{"formula": "ordered Hf0.5Zr0.5O2", "sg": "Pc", "case": "pair made of a tantalum dopant on a hafnium site and a silicon dopant on a hafnium site, atomically ordered alloy, global-minimum geometry for each charge state q", "xc": "DFT (r2SCAN)", "remark": "not checked against measurements", "lowest principal value of the elastic dipole (positive if it expands the crystal) (charge +1, Fermi level at the valence band top) [eV]": -14.1, "middle principal value of the elastic dipole (positive if it expands the crystal) (charge +1, Fermi level at the valence band top) [eV]": -2.4, "highest principal value of the elastic dipole (positive if it expands the crystal) (charge +1, Fermi level at the valence band top) [eV]": 8.0}
{"formula": "zinc-blende GaAs", "sg": "F-43m", "case": "As on Ga's site next to C on As's site, in its lowest form at each charge", "xc": "DD-r²SCAN", "lowest principal value of the elastic dipole (positive if it expands the crystal) (charge +1, Fermi level at the valence band top) [eV]": -11.4, "middle principal value of the elastic dipole (positive if it expands the crystal) (charge +1, Fermi level at the valence band top) [eV]": -10.8, "highest principal value of the elastic dipole (positive if it expands the crystal) (charge +1, Fermi level at the valence band top) [eV]": -10.8}
{"formula": "alpha-aluminum oxide", "case": "pair made of a hafnium dopant on an aluminum site and a calcium dopant on an aluminum site, lowest-energy configuration for each charge state", "xc": "DD-r²SCAN", "remark": "the supercell may bias an open shell's anisotropy; not checked against measurements", "lowest principal value of the elastic dipole (positive if it expands the crystal) (charge +1, Fermi level at the valence band top) [eV]": 37.2, "middle principal value of the elastic dipole (positive if it expands the crystal) (charge +1, Fermi level at the valence band top) [eV]": 37.6, "highest principal value of the elastic dipole (positive if it expands the crystal) (charge +1, Fermi level at the valence band top) [eV]": 42.6}
{"formula": "hafnia (HfO2)", "sg": "Pca21", "case": "pair made of a tantalum dopant on a hafnium site and a lanthanum dopant on a hafnium site, lowest-energy configuration for each charge state", "xc": "DD-r²SCAN", "remark": "the supercell may bias an open shell's anisotropy; not checked against measurements", "lowest principal value of the elastic dipole (positive if it expands the crystal) (charge -3, Fermi level at the valence band top) [eV]": 16.7, "middle principal value of the elastic dipole (positive if it expands the crystal) (charge -3, Fermi level at the valence band top) [eV]": 21.8, "highest principal value of the elastic dipole (positive if it expands the crystal) (charge -3, Fermi level at the valence band top) [eV]": 41.1}
{"formula": "rutile tin dioxide", "sg": "P42/mnm", "case": "pair made of a zinc dopant on a tin site and a fluorine dopant on an oxygen site, lowest-energy configuration for each charge state", "xc": "HSEsol", "remark": "the supercell may bias an open shell's anisotropy; not checked against measurements", "lowest principal value of the elastic dipole (positive if it expands the crystal) (charge 0) [eV]": -5.3, "middle principal value of the elastic dipole (positive if it expands the crystal) (charge 0) [eV]": 1.2, "highest principal value of the elastic dipole (positive if it expands the crystal) (charge 0) [eV]": 10.9}
{"formula": "wurtzite aluminum nitride", "case": "pair made of a lithium dopant on an aluminum site and a hafnium dopant on an aluminum site, lowest-energy configuration for each charge state", "xc": "hybrid DFT (HSE06)", "remark": "not checked against measurements", "lowest principal value of the elastic dipole (positive if it expands the crystal) (charge +1, Fermi level at the valence band top) [eV]": 12.8, "middle principal value of the elastic dipole (positive if it expands the crystal) (charge +1, Fermi level at the valence band top) [eV]": 14.9, "highest principal value of the elastic dipole (positive if it expands the crystal) (charge +1, Fermi level at the valence band top) [eV]": 16.6}
{"formula": "zinc-blende ZnS", "sg": "F-43m", "case": "Cd on Zn's site next to a vacancy of Zn, in the lowest form on its migration path", "xc": "hybrid DFT (HSE06)", "remark": "a rival form or path lies close; not checked against measurements", "lowest principal value of the elastic dipole (positive if it expands the crystal) (charge -2, Fermi level at the valence band top) [eV]": 0.2, "middle principal value of the elastic dipole (positive if it expands the crystal) (charge -2, Fermi level at the valence band top) [eV]": 1.0, "highest principal value of the elastic dipole (positive if it expands the crystal) (charge -2, Fermi level at the valence band top) [eV]": 1.5}
{"formula": "alpha-quartz SiO2", "sg": "P3221", "case": "Ge on Si's site next to interstitial F, in its lowest form at each charge", "xc": "DFT (r2SCAN)", "remark": "the supercell may bias an open shell's anisotropy; not checked against measurements", "lowest principal value of the elastic dipole (positive if it expands the crystal) (charge 0) [eV]": -0.3, "middle principal value of the elastic dipole (positive if it expands the crystal) (charge 0) [eV]": 1.7, "highest principal value of the elastic dipole (positive if it expands the crystal) (charge 0) [eV]": 8.8}
{"formula": "beta-silicon nitride", "case": "pair made of a silicon-on-nitrogen antisite defect and a magnesium dopant on a silicon site, lowest-energy configuration for each charge state", "xc": "hybrid DFT (HSE06)", "remark": "not checked against measurements", "lowest principal value of the elastic dipole (positive if it expands the crystal) (charge +1, Fermi level at the valence band top) [eV]": -5.4, "middle principal value of the elastic dipole (positive if it expands the crystal) (charge +1, Fermi level at the valence band top) [eV]": 3.6, "highest principal value of the elastic dipole (positive if it expands the crystal) (charge +1, Fermi level at the valence band top) [eV]": 12.5}
{"formula": "wurtzite gallium nitride", "sg": "P63mc", "case": "pair made of the lithium interstitial and a manganese dopant on a gallium site, lowest-energy configuration for each charge state", "xc": "DFT (r2SCAN)", "remark": "not checked against measurements", "lowest principal value of the elastic dipole (positive if it expands the crystal) (charge +1, Fermi level at the valence band top) [eV]": 4.5, "middle principal value of the elastic dipole (positive if it expands the crystal) (charge +1, Fermi level at the valence band top) [eV]": 7.1, "highest principal value of the elastic dipole (positive if it expands the crystal) (charge +1, Fermi level at the valence band top) [eV]": 11.9}
{"formula": "zinc-blende indium phosphide", "case": "pair made of a selenium dopant on a phosphorus site and a cadmium dopant on an indium site, lowest-energy configuration for each charge state", "xc": "DFT (r2SCAN)", "lowest principal value of the elastic dipole (positive if it expands the crystal) (charge 0) [eV]": 2.3, "middle principal value of the elastic dipole (positive if it expands the crystal) (charge 0) [eV]": 2.9, "highest principal value of the elastic dipole (positive if it expands the crystal) (charge 0) [eV]": 2.9}
{"formula": "hafnon (hafnium silicate)", "case": "pair made of a lanthanum dopant on a hafnium site and a boron dopant on a silicon site, lowest-energy configuration for each charge state", "xc": "DFT (r2SCAN)", "remark": "not checked against measurements", "lowest principal value of the elastic dipole (positive if it expands the crystal) (charge 0) [eV]": 14.0, "middle principal value of the elastic dipole (positive if it expands the crystal) (charge 0) [eV]": 16.7, "highest principal value of the elastic dipole (positive if it expands the crystal) (charge 0) [eV]": 24.6}
{"formula": "zinc-blende ZnTe", "case": "missing zinc atom, lowest-energy configuration for each charge state", "xc": "DD-r²SCAN", "remark": "not checked against measurements", "lowest principal value of the elastic dipole (positive if it expands the crystal) (charge -1, Fermi level at the valence band top) [eV]": -8.4, "middle principal value of the elastic dipole (positive if it expands the crystal) (charge -1, Fermi level at the valence band top) [eV]": -3.3, "highest principal value of the elastic dipole (positive if it expands the crystal) (charge -1, Fermi level at the valence band top) [eV]": -3.3}
{"formula": "A-lanthana", "case": "pair made of a hafnium dopant on a lanthanum site and a hafnium dopant on a lanthanum site, lowest-energy configuration for each charge state", "xc": "DD-r²SCAN", "remark": "depends on the cell's size; not checked against measurements", "lowest principal value of the elastic dipole (positive if it expands the crystal) (charge +2, Fermi level at the valence band top) [eV]": -16.4, "middle principal value of the elastic dipole (positive if it expands the crystal) (charge +2, Fermi level at the valence band top) [eV]": -14.3, "highest principal value of the elastic dipole (positive if it expands the crystal) (charge +2, Fermi level at the valence band top) [eV]": 1.4}
{"formula": "4H-SiC", "sg": "P63mc", "case": "Be on Si's site next to O on C's site, in its lowest form at each charge", "xc": "hybrid DFT (HSE06)", "remark": "not checked against measurements", "lowest principal value of the elastic dipole (positive if it expands the crystal) (charge 0) [eV]": -7.3, "middle principal value of the elastic dipole (positive if it expands the crystal) (charge 0) [eV]": -6.3, "highest principal value of the elastic dipole (positive if it expands the crystal) (charge 0) [eV]": 2.1}
{"formula": "diamond cubic Si", "sg": "Fd-3m", "case": "Al on Si's site next to Pt on Si's site, in its lowest form at each charge", "xc": "DD-r²SCAN", "lowest principal value of the elastic dipole (positive if it expands the crystal) (charge +1, Fermi level at the valence band top) [eV]": 0.6, "middle principal value of the elastic dipole (positive if it expands the crystal) (charge +1, Fermi level at the valence band top) [eV]": 3.0, "highest principal value of the elastic dipole (positive if it expands the crystal) (charge +1, Fermi level at the valence band top) [eV]": 3.0}
{"formula": "zinc-blende cadmium telluride", "sg": "F-43m", "case": "titanium dopant on a cadmium site, lowest-energy configuration for each charge state", "xc": "DFT (r2SCAN)", "remark": "not checked against measurements", "lowest principal value of the elastic dipole (positive if it expands the crystal) (charge +1, Fermi level at the valence band top) [eV]": -0.4, "middle principal value of the elastic dipole (positive if it expands the crystal) (charge +1, Fermi level at the valence band top) [eV]": -0.4, "highest principal value of the elastic dipole (positive if it expands the crystal) (charge +1, Fermi level at the valence band top) [eV]": 0.1}
{"formula": "zinc-blende gallium phosphide", "case": "chromium dopant on a gallium site, lowest-energy configuration for each charge state", "xc": "DFT (r2SCAN)", "remark": "not checked against measurements", "lowest principal value of the elastic dipole (positive if it expands the crystal) (charge -1, Fermi level at the valence band top) [eV]": -2.6, "middle principal value of the elastic dipole (positive if it expands the crystal) (charge -1, Fermi level at the valence band top) [eV]": 2.6, "highest principal value of the elastic dipole (positive if it expands the crystal) (charge -1, Fermi level at the valence band top) [eV]": 2.6}
{"formula": "monoclinic zirconium dioxide", "case": "pair made of a missing zirconium atom and a tantalum dopant on a zirconium site, lowest-energy configuration for each charge state", "xc": "hybrid DFT (HSE06)", "remark": "not checked against measurements", "lowest principal value of the elastic dipole (positive if it expands the crystal) (charge -3, Fermi level at the valence band top) [eV]": -5.4, "middle principal value of the elastic dipole (positive if it expands the crystal) (charge -3, Fermi level at the valence band top) [eV]": 1.0, "highest principal value of the elastic dipole (positive if it expands the crystal) (charge -3, Fermi level at the valence band top) [eV]": 12.0}
{"formula": "hcp Co", "sg": "P63/mmc", "case": "Pd on Co's site next to a vacancy of Co, in the lowest form on its migration path", "xc": "RPBE", "remark": "a rival form or path lies close; this method missed its lab check", "lowest principal value of the elastic dipole (positive if it expands the crystal) [eV]": 0.7, "middle principal value of the elastic dipole (positive if it expands the crystal) [eV]": 2.3, "highest principal value of the elastic dipole (positive if it expands the crystal) [eV]": 4.6}
{"formula": "diamond-cubic Ge", "sg": "Fd-3m", "case": "vacancy of Ge next to interstitial H, in its lowest form at each charge", "xc": "DFT (r2SCAN)", "remark": "the spin is unsure", "lowest principal value of the elastic dipole (positive if it expands the crystal) (charge -1, Fermi level at the valence band top) [eV]": -6.8, "middle principal value of the elastic dipole (positive if it expands the crystal) (charge -1, Fermi level at the valence band top) [eV]": -6.8, "highest principal value of the elastic dipole (positive if it expands the crystal) (charge -1, Fermi level at the valence band top) [eV]": 1.0}
{"formula": "zircon (ZrSiO4)", "case": "pair made of the hydrogen interstitial and an aluminum dopant on a silicon site, lowest-energy configuration for each charge state", "xc": "DD-r²SCAN", "remark": "the pair may not be bound; not checked against measurements", "lowest principal value of the elastic dipole (positive if it expands the crystal) (charge -2, Fermi level at the valence band top) [eV]": 6.4, "middle principal value of the elastic dipole (positive if it expands the crystal) (charge -2, Fermi level at the valence band top) [eV]": 10.5, "highest principal value of the elastic dipole (positive if it expands the crystal) (charge -2, Fermi level at the valence band top) [eV]": 27.8}
{"formula": "alpha-beryllium oxide", "case": "chromium interstitial, ground-state configuration along the migration path", "xc": "hybrid DFT (HSE06)", "remark": "the supercell may bias an open shell's anisotropy; not checked against measurements", "lowest principal value of the elastic dipole (positive if it expands the crystal) (charge 0) [eV]": 24.4, "middle principal value of the elastic dipole (positive if it expands the crystal) (charge 0) [eV]": 24.8, "highest principal value of the elastic dipole (positive if it expands the crystal) (charge 0) [eV]": 41.0}
{"formula": "wurtzite ZnO", "sg": "P63mc", "case": "In on Zn's site next to N on O's site, in its lowest form at each charge", "xc": "hybrid DFT (HSE06)", "remark": "not checked against measurements", "lowest principal value of the elastic dipole (positive if it expands the crystal) (charge +1, Fermi level at the valence band top) [eV]": 5.6, "middle principal value of the elastic dipole (positive if it expands the crystal) (charge +1, Fermi level at the valence band top) [eV]": 10.4, "highest principal value of the elastic dipole (positive if it expands the crystal) (charge +1, Fermi level at the valence band top) [eV]": 10.9}